According to r²SCAN, the (1 1 1) face of monoclinic Ba2BiTaO6 (O-terminated, with O and O beneath, from the bulk band edges) has an E_vac − E_VBM of 4.89 eV.

At the r2SCAN+rVV10 level, the (001) surface of TeSe2 (C2/m) (ending in half a plane of Te over Se, from the bulk band edges) shows an E_vac − E_VBM of 4.66 eV.

At the HSE level, the (1 0 0) face of SnBrCl (Pnma) (Cl-terminated, with Sn beneath, from the bulk band edges) shows an E_vac − E_VBM of 6.47 eV.

At the HSE level, the (11-20) face of K3(CO3)F (R-3c) (terminated by 2 K, with O beneath, from the bulk band edges) shows an E_vac − E_VBM of 4.68 eV.